Computed values

Crystal & Case & Functional & Remark & Result \\
\hline
the reaction Mo(CH2CHCH2)Cp(CO)2* → Mo(CH2CHCH)Cp(CO)2* + H* on Mo(110) precovered with 9.1 NH per nm² & 1.75 nm² cell & rev-vdW-DF2 & this method missed its lab check on clean surfaces' barriers; the layer has a lower arrangement that the search missed; the layer rearranges into a higher form than its reference, and a lower one may exist & activation barrier from the adsorbed reactant 0.99 eV; energy of the transition state relative to the gas-phase reactant -2.04 eV \\
dissociation of adsorbed RuCl2(CO)3 into adsorbed RuCl(CO)3 and Cl on NH-precovered Ru(0001) (7.9 NH per nm²) & 1.02 nm² of surface per periodic cell & optB88-vdW//rev-vdW-DF2 & the same calculation in rev-vdW-DF2 missed its lab check on clean surfaces' barriers; the layer rearranges into a higher form than its reference, and a lower one may exist; the barrier may be too high, as the path starts above the reactants' lowest state & activation barrier from the adsorbed reactant 0.66 eV \\
surface reaction CHOH_ads → COH_ads + H_ads on single-crystal Rh(100) & - & RPBE//rev-vdW-DF2 & - & activation barrier from the adsorbed reactant 0.30 eV \\
the reaction CH3OH* → CH3O* + H* on Ir(100) & - & optB88-vdW//rev-vdW-DF2 & the same calculation in rev-vdW-DF2 missed its lab check & activation barrier from the adsorbed reactant 0.54 eV; energy of the transition state relative to the gas-phase reactant -0.24 eV \\
SiH$_{3}$Cl* → SiH$_{3}$* + Cl* on tetragonal MoSi$_{2}$(112), Si-terminated, 1.8 C$_{6}$H$_{6}$ nm⁻² precoverage & in-plane cell area 1.65 nm² & r2SCAN+rVV10//rev-vdW-DF2 & the same calculation in rev-vdW-DF2 missed its lab check on clean surfaces' barriers & activation barrier from the adsorbed reactant 0.76 eV; energy of the transition state relative to the gas-phase reactant 0.34 eV \\
reaction Cu(hfac)(cod)* → Cu(hfac)* + cod* on Al-terminated θ-CuAl2(001) precovered with 1.6 CH3CH(CH2)CH3 per nm² & 1.83 nm² cell, cod: 1,5-cyclooctadiene, hfac: hexafluoroacetylacetonate & r2SCAN+rVV10//rev-vdW-DF2 & the same calculation in rev-vdW-DF2 missed its lab check on clean surfaces' barriers; the surface itself rearranges; an adsorbed state may be short-lived; it may split as it lands; the layer has a lower arrangement that the search missed; the saddle has no imaginary mode on a rigid slab; the layer rearranges into a lower form than its reference; further bonds break past the saddle & activation barrier from the adsorbed reactant 1.43 eV \\